Computed values

1. 4H-SiC (P63mc), B-F pair (B_C–F_C), 4H host, defect with charge +2 and Cs point-group symmetry: HSE06 at r2SCAN's lattice mean B–Si distance (defect B to 3 Si neighbours) 1.889 Å, bond length r(F–Si) in the defect centre 1.826 Å
2. diamond cubic Si (Fd-3m), B on Si's site next to a vacancy of Si, charge +1, C3v symmetry: r²SCAN mean B–Si distance over 3 neighbors of the defect B atom in a 64-site cell with one k-point 2.043 Å, total spin moment m_spin 0 μ_B